Within RPBE//r2SCAN+rVV10, the ligand transfer F* + SnCl4 → Cl* + SnFCl3, which hands Cl to a top Zn atom (originally bonded to 5 F) on ZnF2(110) (1.65 nm² cell) (remark: not checked against measurements) is found to have an adsorption energy of the unreacted molecule (negative = exothermic) of 0.43 eV, an energy of the adsorbed product state with respect to the separated reactants of 0.53 eV and an E_rxn for the most stable form of the surface found, isolated reactants to isolated products of 0.22 eV.

The etch step *W + *OH + HBr(g) → *W-Br + H2O(g) (HBr turning OH into H2O; once the site has reacted with 1 HBr) on bare (001) surface of monoclinic WO3 (in-plane supercell area: 1.08 nm2) was studied in HSE06-D3(BJ)//r2SCAN+rVV10 (remark: not checked against measurements), where its adsorption energy of the unreacted molecule (negative = exothermic) equals -0.59 eV, its energy of reaction between the separated reactants and the separated products equals 0.27 eV and its energy of the adsorbed product state with respect to the separated reactants equals -0.69 eV.

The reaction O-H* + SnCl4 → O-SnCl3* + HCl (first ligand exchange) on α-cristobalite SiO2(101) surface with 4.9 single silanol groups/nm² (computational cell spanning 1.63 nm^2) was studied in rev-vdW-DF2//r2SCAN+rVV10 (remark: not checked against measurements), where its energy of adsorption of the unreacted species (exothermic taken as negative) equals -0.55 eV, its net energy change from isolated reactants to isolated products equals 0.37 eV, its ΔE_rxn (separated reactants → separated products, best site found) equals 0.28 eV, its pre-desorption reaction energy E_rxn (vs. separated reactants) equals -0.01 eV and its desorption energy of the gas-phase product equals 0.38 eV.

Within ωB97M-V//r2SCAN+rVV10, the ligand transfer F* + AlCl2(CH3) → Cl* + AlFCl(CH3), which hands Cl to a top Mg atom (originally bonded to 5 F) on MgF2 (110) surface (in-plane supercell area: 1.58 nm2) (remark: not checked against measurements) is found to have an adsorption energy of the unreacted molecule (negative = exothermic) of -2.30 eV.

Within RPBE//r2SCAN+rVV10, the etch step (*N)2(*NH)SiH + H2O(g) → (*N)2(*NH)Si(OH) + H2(g) (H2O replacing H) on β-Si3N4(0001) surface with 6.0 Si-H and 6.0 NH groups per nm² (lateral cell size: 1.50 nm²) (remark: not checked against measurements) is found to have an adsorption energy of the pre-reaction complex (negative if exothermic) of 0.04 eV, a net energy change from isolated reactants to isolated products of -0.72 eV, a reaction energy ΔE at the most favourable site found (isolated reactants to isolated products) of -0.84 eV, an energy change on forming the adsorbed products from the separated reactants of -0.71 eV and a desorption energy of the gas-phase product of -0.01 eV.

The reaction Te(C2H5)2(g) → TeC2H5* + C2H5* (dissociative adsorption; TeC2H5 goes to the In atom and C2H5 to the P atom) at two bonded surface atoms (bare In and bare P) on clean (110)-oriented InP surface (computational cell spanning 1.47 nm^2) was studied in RPBE//r2SCAN+rVV10 (remark: not checked against measurements), where its energy of adsorption of the unreacted species (exothermic taken as negative) equals -0.27 eV and its ΔE from reactants at infinite separation to product equals -0.49 eV.

Within rev-vdW-DF2//r2SCAN+rVV10, the etch step H2O2(g) → H2O (near the surface, with no covalent bond to it) + O (on a further Ge and its neighbour Si), with the surface's Ge-Si parted (the first reaction of H2O2 near the Si-Si back bond of (*GeH)(*Si)2SiH) on (2×1) Si0.5Ge0.5(100) with one hydrogen atom chemisorbed on each atom of the surface dimers (near the site: one Si that starts bonded to Si at 2.35, Ge at 2.38, Ge at 2.40 and Ge at 2.41 Å, 1.22 nm² cell) (remark: not checked against measurements; one random arrangement of the alloy) is found to have an adsorption energy of the pre-reaction complex (negative if exothermic) of -0.29 eV and an energy of the product state with respect to the non-interacting reactants of -2.36 eV.

Within ωB97M-V//r2SCAN+rVV10, the ligand transfer F* + Al(CH3)3 → CH3* + AlF(CH3)2, which hands CH3 to a top Hf atom (originally bonded to 5 F and 3 O; already with 1 CH3 in place of as many F) on fluorinated monoclinic HfO2(-111), with 18.3 F per nm² (1.31 nm² cell) (remark: not checked against measurements; the starting surface has a lower form; the surface is metastable, as it has a lower form) is found to have an adsorption energy of the unreacted molecule (negative = exothermic) of -0.82 eV and an E_rxn for the most stable form of the surface found, isolated reactants to isolated products of 0.66 eV.

The etch step SOCl2(g) → Cl (on 2 La) + SOCl (on 1 La and 1 O), with the surface's La-O formed (SOCl2 breaking its S-Cl bond) on bare (0001) surface of hexagonal La2O3 (lateral cell size: 1.20 nm²) was studied in rev-vdW-DF2//r2SCAN+rVV10 (remark: not checked against measurements; the adsorbed state is a chemically bound adduct; the path starts from an adduct), where its adsorption energy of the pre-reaction complex (negative if exothermic) equals -0.85 eV.

The ligand transfer F* + SiBr4 → Br* + SiFBr3, which hands Br to a top Zr atom (originally bonded to 5 F and 3 O) on F-covered monoclinic ZrO2(-111), 18.0 F atoms/nm² (in-plane supercell area: 1.33 nm2) was studied in rev-vdW-DF2//r2SCAN+rVV10 (remark: not checked against measurements; the starting site has a lower form; the surface is metastable, as it has a lower form), where its adsorption energy of the unreacted molecule (negative = exothermic) equals -0.39 eV, its energy of the adsorbed product state with respect to the separated reactants equals 0.07 eV and its E_rxn for the most stable form of the surface found, isolated reactants to isolated products equals -0.05 eV.

The ligand transfer O* + NbF5 → O-NbF4* + F*, which hands F to a top Sn atom (originally bonded to 5 O) on bare (110) surface of rutile SnO2 (in-plane supercell area: 1.29 nm2) was studied in HSE06-D3(BJ)//r2SCAN+rVV10 (remark: not checked against measurements; sensitive to the slab's thickness), where its adsorption energy of the unreacted molecule (negative = exothermic) equals -2.35 eV.

Within ωB97M-V//r2SCAN+rVV10, the ligand transfer F* + SiFCl3 → Cl* + SiF2Cl2, which hands Cl to a top La atom (originally bonded to 9 F) on LaF3 (0001) surface (in-plane supercell area: 1.33 nm2) (remark: not checked against measurements; other bonds change too) is found to have an adsorption energy of the unreacted molecule (negative = exothermic) of -0.81 eV, an energy of reaction between the separated reactants and the separated products of -0.75 eV, an energy of the adsorbed product state with respect to the separated reactants of -1.22 eV and a product desorption energy of 0.47 eV.